DFT results

crystal	space group	system	method	remark	calculated VBM–CBM gap [eV]	measured
Cs2SrF4	I4/mmm, no. 139	-	HSE	-	7.60	-
SrCuIn2Ge	I4mm	on the lattice of SrAuIn2Ge	HSE	-	0.00	-
L12 TiCo3	Pm-3m	-1.2% biaxial strain in the (111) plane	r²SCAN+rVV10	doubtful	0.00	-
ordered K0.5Na0.25Li0.25CuSe	C2/m, no. 12	-	r²SCAN	-	0.63	-
Ba2MgS2I2	I4/mmm, no. 139	-	TPSSh	-	3.04	-
PdSe5	P2/m, no. 10	-	SCAN	-	0.00	-
Ga2CO	P-4m2, no. 115	-	HSE	-	1.72	-
Co2TiSi2	I4/mmm, no. 139	cell parameters taken from Co2HfSi2	AM05	-	0.00	-
MnCoNiSn	F-43m, no. 216	cell parameters taken from MnCoNiAl	WC	-	0.00	-
NaLiZrSe3	C2/m, no. 12	biaxial ε∥ = +1.6%, (001) plane	BLYP	-	1.28	-
ordered Rb0.5K0.5CaP	P4mm, no. 99	-	DD-RSH-CAM	-	2.54	-
SiTe2	Ibam, no. 72	-	rev-vdW-DF2	-	0.00	-
CGe	C2/m, no. 12	-	GGA-PBEsol	-	0.00	-
Sn3TeSe5	R3, no. 146	biaxial ε∥ = -1.5%, (0001) plane	rVV10	-	0.00	-
ordered Mg0.25Cd0.75Se0.25Te0.75	Pm, no. 6	-	LAK	-	1.33	-
NbTe2	P63/mmc	-	optB88-vdW	-	0.00	NbTe2 (phase not stated): band gap = 0 eV (metallic, no gap)